Computed values

crystal	symmetry	case	method	remark	result
zinc-blende ZnSe	-	Se vacancy next to substitutional N on the Se site, charge +1, atom: Zn with 1 N at 1.91 Å and 2 Se at 2.46 Å, 1.9 Å from the defect	r2SCAN	-	ground-state Bader charge of Zn 0.89 e; shift in the QTAIM atomic charge of Zn from its value in the defect-free crystal 0.08 e
an extra Zn atom in amorphous La2O3	-	charge +2, mean over cells	r2SCAN	a learned potential made the glass	atoms-in-molecules charge of Zn at the migration TS 1.17 e; total magnetization at the diffusion saddle point 0.0 Bohr magnetons; nearest-neighbor distance of Zn at the transition state of migration 1.86 Å; network deformation energy of the glass in the activated state of the diffusion hop 3.12 eV
an extra Zn atom in amorphous TiB2	-	relaxed from the largest voids, mean over sites	r2SCAN	a learned potential made the glass	net Bader charge on Zn in the relaxed resting position 0.27 e; QTAIM atomic volume of Zn at the equilibrium position 12.1 Å³; magnetic moment of Zn at rest 0 Bohr magnetons; separation of the zinc atom from its closest neighbor in the relaxed state 2.10 Å
an extra Zn atom in amorphous WSi2	-	relaxed from the largest voids, mean over sites	r2SCAN	a learned potential made the glass	q_Bader(Zn) at the lowest-barrier saddle point 0.11 e; Bader volume of Zn at the transition state of the easiest hop 13.0 Å³; magnetic moment of Zn at the saddle point of the lowest-barrier hop 0 Bohr magnetons; NN distance of Zn (saddle point, lowest-barrier hop) 2.34 Å
Mo3Si (trimolybdenum silicide)	Pm-3n, cubic	vacancy-mediated Zn diffusion, on Mo's site, paired with a vacancy of Mo	r2SCAN	-	Bader charge on Zn at the saddle point -0.11 e; magnetic moment of Zn at the transition state 0 Bohr magnetons; relaxation volume ΔV_rel at the transition state -4.0 Å³; d_min(Zn-Mo) at the TS 2.48 Å; d_min(Zn-Si) at the TS 2.49 Å
hydroxyl-terminated wurtzite ZnO(0001) with bridging OH at a surface density of 5.6 nm⁻²	-	surface Zn atom (bonded to 3 O, and to F of the adsorbate; 1.4 Å below the adsorbate-free surface's top heavy atom) beside reacted ClF3 (split into ClF2 (on O and Zn) and F (on Zn)), coverage 0.92 per nm²	r2SCAN on r2SCAN+rVV10 geometries	the slab has an unscreened polarization field; other products may be lower	ground-state Bader charge of Zn 1.30 e; net Bader charge of the core-ionized zinc atom, core-hole charge included 1.88 e
bixbyite indium oxide	-	substitutional Zn on the In site next to substitutional Zn on the In site, charge 0, on the In site with 6 O at 2.13 to 2.23 Å, atom: Zn with 6 O at 2.02 to 2.33 Å, part of the defect	r2SCAN	-	ground-state Bader charge of Zn 1.35 e